First-principles data

Task: estimate the transition-state theory on rev-vdW-DF2//r²SCAN+rVV10 result for the reaction C5H13O2Si* + H2O → C5H14O3Si + H* at a full inhibitor layer of trimethoxy(propyl)silane (bound by Si(nPr)(OMe)3 + H* → SiC5H13O2* + CH4O; 2.0 per nm²) on OH-terminated amorphous TiO₂ (4.1 OH nm⁻²) (surface cell area 1.46 nm², p = 10 Pa) (remark: r2SCAN+rVV10 missed its lab check on layers' densities and losses; one patch of a glass that a learned potential made; the loss may only thin the layer; the reference surface relaxed to a lower form).
Answer: log10(net TOF / s⁻¹) at 150 °C, without competing reactions -8.7, log10(net TOF / s⁻¹) at 250 °C, without competing reactions -7.2, log10(net TOF / s⁻¹) at 350 °C, without competing reactions -6.1 and log10(net TOF / s⁻¹) at 450 °C, without competing reactions -5.3

Q: What does transition-state theory on rev-vdW-DF2//r²SCAN+rVV10 give for the reaction [C6H13S]* + HfCp(NMe2)3 → NMe2* + [C6H13S]Hf(C5H5)(NMe2)2 (HfCp(NMe2)3 = (cyclopentadienyl)tris(dimethylamido)hafnium) at a full inhibitor layer of hexanethiol (bound by HexSH + OH* → C6H13S* + H2O; 4.2 per nm²) on amorphous HfO2 with 6.7 OH per nm² (1.19 nm² cell, gas at 10 Pa) (remark: not checked against measurements; a higher saddle may lie on the way; from a constrained structure, not a true saddle; in the adsorbed product the ligand only bridges to the surface; one patch of a glass that a learned potential made; other bonds change too; the separated products may be too high; with estimated vibrations)?
A: The log10(net TOF / s⁻¹) at 150 °C, without competing reactions is -37.0, the log10(net TOF / s⁻¹) at 250 °C, without competing reactions is -31.3 and the log10(net TOF / s⁻¹) at 350 °C, without competing reactions is -27.4.

Task: estimate the transition-state theory on rev-vdW-DF2//r²SCAN+rVV10 result for the reaction MoCl5 → MoCl4* + Cl* at a full inhibitor layer of p-toluidine (bound by toluidine → C7H8N* + ½ H2; 2.0 per nm²) on bare W(110) (1.48 nm² cell, gas at 10 Pa) (remark: not checked against measurements; each molecule is taken to wait as the bound ion; the adsorbed precursor is ionized, so this holds only at about one per cell; the inhibitors move aside, over an unknown barrier; the product can fall back, so it assumes a further step that takes 1 s; with estimated vibrations).
Answer: log10(net TOF / s⁻¹) at 250 °C, without competing reactions -16.0, log10(net TOF / s⁻¹) at 400 °C, without competing reactions -12.0 and log10(net TOF / s⁻¹) at 550 °C, without competing reactions -10.0

Task: estimate the transition-state theory on rev-vdW-DF2//r²SCAN+rVV10 result for the reaction Ru(acac)2(CO)2 → Ru(acac)2(CO)* + CO* (Ru(acac)2(CO)2 = bis(acetylacetonato)dicarbonylruthenium) on bare Ru(0001) (1.57 nm² cell, gas at 10 Pa) (remark: this method missed its lab check on sticking probabilities; the adsorbed molecule has a nearly broken bond; the product can fall back, so it assumes a further step that takes 1 s).
Answer: log10(net TOF / s⁻¹) at 150 °C, without competing reactions 0.6, log10(net TOF / s⁻¹) at 250 °C, without competing reactions 0.7, log10(net TOF / s⁻¹) at 350 °C, without competing reactions 0.8 and log10(net TOF / s⁻¹) at 450 °C, without competing reactions 0.9

Task: estimate the transition-state theory on optB88-vdW//r²SCAN+rVV10 result for the reaction N-H* + MoO2Cl2 → N-MoO2Cl* + HCl at a full inhibitor layer of benzenethiol (bound by PhSH + NH2* → C6H5S* + NH3; 3.4 per nm²), less one molecule per cell, on amorphous Si₃N₄ surface with 4.3 NH₂ nm⁻² and 4.3 NH nm⁻² (surface cell area 1.16 nm², p = 10 Pa) (remark: not checked against measurements; its edge-sharing tetrahedra may be unusually reactive; one patch of a glass that a learned potential made; other bonds change too; the slab has a lower form; with estimated vibrations).
Answer: log10(net TOF / s⁻¹) at 250 °C, without competing reactions -1.9, log10(net TOF / s⁻¹) at 400 °C, without competing reactions -1.5 and log10(net TOF / s⁻¹) at 550 °C, without competing reactions -1.2

Q: What does transition-state theory on optB88-vdW//r²SCAN+rVV10 give for the reaction [C2H3O2]* + HfCp(OMe)3 → OMe* + [C2H3O2]Hf(C5H5)(OMe)2 (HfCp(OMe)3 = (cyclopentadienyl)trimethoxohafnium) at a full inhibitor layer of acetic acid (bound by AcOH + OH* → C2H3O2* + H2O; 3.4 per nm²), less one molecule per cell, on OH-terminated amorphous SiO₂ (4.1 OH nm⁻²) (surface cell area 1.45 nm², p = 10 Pa) (remark: not checked against measurements; one patch of a glass that a learned potential made; the slab has a lower form; with estimated vibrations)?
A: The log10(net TOF / s⁻¹) at 150 °C, without competing reactions is -3.3, the log10(net TOF / s⁻¹) at 250 °C, without competing reactions is -3.6 and the log10(net TOF / s⁻¹) at 350 °C, without competing reactions is -3.8.

Task: estimate the transition-state theory on rev-vdW-DF2//r²SCAN+rVV10 result for the reaction Ru(tmm)(CO)3 → Ru(tmm)(CO)2* + CO* (Ru(tmm)(CO)3 = tricarbonyl(trimethylenemethane)ruthenium) at a full inhibitor layer of trichloro(propyl)silane (bound by Si(nPr)Cl3 → SiC3H7Cl2* + Cl*; 2.0 per nm²), less one molecule per cell, on clean Cu(111) surface (surface cell area 1.48 nm², p = 10 Pa) (remark: not checked against measurements; a higher saddle may lie on the way; the inhibitors move aside, over an unknown barrier; the product can fall back, so it assumes a further step that takes 1 s; with estimated vibrations).
Answer: log10(net TOF / s⁻¹) at 150 °C, without competing reactions -2.6, log10(net TOF / s⁻¹) at 250 °C, without competing reactions -4.6 and log10(net TOF / s⁻¹) at 350 °C, without competing reactions -6.0

Task: estimate the transition-state theory on rev-vdW-DF2//r²SCAN+rVV10 result for the reaction [C4H9S]* + ZrCl4 → Cl* + [C4H9S]ZrCl3 at a full inhibitor layer of butanethiol (bound by BuSH → C4H9S* + ½ H2; 5.6 per nm²) on clean TiN(100) surface (surface cell area 1.78 nm², p = 10 Pa) (remark: not checked against measurements; from a constrained structure, not a true saddle; in the adsorbed product the ligand only bridges to the surface; other bonds change too; the reference layer relaxed to a lower form; the top may be a constrained point on the way into the layer; with estimated vibrations).
Answer: log10(net TOF / s⁻¹) at 150 °C, without competing reactions -32.8, log10(net TOF / s⁻¹) at 250 °C, without competing reactions -26.6 and log10(net TOF / s⁻¹) at 350 °C, without competing reactions -22.3

Q: What does transition-state theory on rev-vdW-DF2//r²SCAN+rVV10 give for the reaction [C2H5O]* + Ru(EtCp)2 → EtCp* + [C2H5O]Ru(EtCp) (Ru(EtCp)2 = bis(ethylcyclopentadienyl)ruthenium) at a full inhibitor layer of ethanol (bound by EtOH + OH* → C2H5O* + H2O; 5.4 per nm²) on OH-terminated amorphous Al₂O₃ (7.2 OH nm⁻²) (surface cell area 1.11 nm², p = 10 Pa) (remark: not checked against measurements; from a constrained structure, not a true saddle; one patch of a glass that a learned potential made; the final products' energy is unknown; the slab has a lower form; with estimated vibrations)?
A: The log10(net TOF / s⁻¹) at 150 °C, without competing reactions is -53.2, the log10(net TOF / s⁻¹) at 250 °C, without competing reactions is -43.5 and the log10(net TOF / s⁻¹) at 350 °C, without competing reactions is -36.9.

Q: What does transition-state theory on r²SCAN+rVV10 give for the reaction Hf(NMe2)4 → Hf(NMe2)3* + NMe2* (Hf(NMe2)4 = tetrakis(dimethylamido)hafnium) at a full inhibitor layer of butanethiol (bound by BuSH → C4H9S* + ½ H2; 5.4 per nm²) on clean Pt(111) surface (surface cell area 1.67 nm², p = 10 Pa) (remark: not checked against measurements; a surface atom is drawn up, over an unknown barrier; from a constrained structure, not a true saddle; the final products' energy is unknown; with estimated vibrations)?
A: The log10(net TOF / s⁻¹) at 150 °C, without competing reactions is -43.6, the log10(net TOF / s⁻¹) at 250 °C, without competing reactions is -36.7 and the log10(net TOF / s⁻¹) at 350 °C, without competing reactions is -31.9.

Task: estimate the transition-state theory on r²SCAN+rVV10 result for the reaction GeH4 → GeH3* + H* on clean p(2×2)-reconstructed Si(100) surface with asymmetric dimers (surface cell area 1.18 nm², p = 10 Pa) (remark: this method missed its lab check on sticking probabilities; a lower path may exist).
Answer: log10(net TOF / s⁻¹) at 150 °C, without competing reactions 2.8, log10(net TOF / s⁻¹) at 250 °C, without competing reactions 2.6, log10(net TOF / s⁻¹) at 350 °C, without competing reactions 2.4 and log10(net TOF / s⁻¹) at 450 °C, without competing reactions 2.4

Task: estimate the transition-state theory on r²SCAN+rVV10 result for the reaction Ru(tmm)(CO)3 → Ru(tmm)(CO)2* + CO* (Ru(tmm)(CO)3 = tricarbonyl(trimethylenemethane)ruthenium) at a full inhibitor layer of acetic acid (bound by AcOH → C2H3O2* + ½ H2; 6.8 per nm²) on bare Co(0001) (1.47 nm² cell, gas at 10 Pa) (remark: not checked against measurements; a structure isn't fully relaxed; a surface atom is drawn up, over an unknown barrier; from a constrained structure, not a true saddle; the final products' energy is unknown; the inhibitors move aside, over an unknown barrier; with estimated vibrations).
Answer: log10(net TOF / s⁻¹) at 150 °C, without competing reactions -35.3, log10(net TOF / s⁻¹) at 250 °C, without competing reactions -28.8 and log10(net TOF / s⁻¹) at 350 °C, without competing reactions -24.3

Task: estimate the transition-state theory on rev-vdW-DF2//r²SCAN+rVV10 result for the reaction SiH2(NEt2)2 → SiH(NEt2)2* + H* (SiH2(NEt2)2 = bis(diethylamino)silane) at a full inhibitor layer of aniline (bound by aniline → C6H6N* + ½ H2; 2.6 per nm²) on bare Mo(110) (1.54 nm² cell, gas at 10 Pa) (remark: not checked against measurements; a product has no bond to the surface, and might desorb; assumes that the H is carried off; with estimated vibrations).
Answer: log10(net TOF / s⁻¹) at 150 °C, without competing reactions -15.5, log10(net TOF / s⁻¹) at 250 °C, without competing reactions -13.2 and log10(net TOF / s⁻¹) at 350 °C, without competing reactions -11.6

Task: estimate the transition-state theory on rev-vdW-DF2//r²SCAN+rVV10 result for the reaction MoO2Cl* + H2 → (MoO2Cl·H2)* (with its H-H bond parted) on amorphous MoO3 with 4.1 OH per nm² (a model of molybdenum's native oxide), carrying the product of O-H* + MoO2Cl2 → O-MoO2Cl* + HCl (surface cell area 1.46 nm², p = 10 Pa) (remark: not checked against measurements; a structure isn't fully relaxed; one patch of a glass that a learned potential made; the path was followed in a higher electronic state; the precursor's own reaction is doubtful; with estimated vibrations).
Answer: log10(net TOF / s⁻¹) at 150 °C, without competing reactions -16.5, log10(net TOF / s⁻¹) at 250 °C, without competing reactions -12.9, log10(net TOF / s⁻¹) at 350 °C, without competing reactions -10.4 and log10(net TOF / s⁻¹) at 450 °C, without competing reactions -8.7

Task: estimate the transition-state theory on rev-vdW-DF2//r²SCAN+rVV10 result for the reaction [C5H13O2Si]* + HfCl4 → Cl* + [C5H13O2Si]HfCl3* at a full inhibitor layer of trimethoxy(propyl)silane (bound by Si(nPr)(OMe)3 + H* → SiC5H13O2* + CH4O; 2.3 per nm²), less one molecule per cell, on hydroxylated (1̄11) surface of monoclinic ZrO₂, with 4.5 bridging OH groups per nm² (surface cell area 1.33 nm², p = 10 Pa) (remark: not checked against measurements; other bonds change too; the product can fall back, so it assumes a further step that takes 1 s; with estimated vibrations).
Answer: log10(net TOF / s⁻¹) at 150 °C, without competing reactions -24.6, log10(net TOF / s⁻¹) at 250 °C, without competing reactions -19.6 and log10(net TOF / s⁻¹) at 350 °C, without competing reactions -16.5

Task: estimate the transition-state theory on optB88-vdW//r²SCAN+rVV10 result for the reaction O-H* + WCl5 → O-WCl4* + HCl on Cu2O(100) with 5.6 bridging OH per nm² (a model of copper's native oxide) (1.43 nm² cell, gas at 10 Pa) (remark: r2SCAN+rVV10 missed its lab check on sticking probabilities; a lower, reacted state exists; an electron probably moves on adsorption; includes a rearrangement of the surface; with estimated vibrations).
Answer: log10(net TOF / s⁻¹) at 150 °C, without competing reactions 4.1, log10(net TOF / s⁻¹) at 250 °C, without competing reactions 4.1, log10(net TOF / s⁻¹) at 350 °C, without competing reactions 4.0 and log10(net TOF / s⁻¹) at 450 °C, without competing reactions 4.0

Task: estimate the transition-state theory on r²SCAN+rVV10 result for the reaction Hf(NMe2)4 → C8H23HfN4* + H* (by C-H scission; Hf(NMe2)4 = tetrakis(dimethylamido)hafnium) at a full inhibitor layer of butylphosphonic acid (bound by BuPO3H2 → PC4H10O3* + H*; 3.8 per nm²) on bare TiSi₂(001) in the C54 phase (surface cell area 1.57 nm², p = 10 Pa) (remark: not checked against measurements; an unconfirmed saddle; assumes that the H is carried off; the slab has a lower form; with estimated vibrations).
Answer: log10(net TOF / s⁻¹) at 150 °C, without competing reactions -14.9, log10(net TOF / s⁻¹) at 250 °C, without competing reactions -13.5 and log10(net TOF / s⁻¹) at 350 °C, without competing reactions -12.4